{"compound": "1T-PtSe2", "space_group": "P-3m1", "method": "rVV10", "softest optical mode frequency at q = 0 (negative if unstable) [1/cm]": 151.5}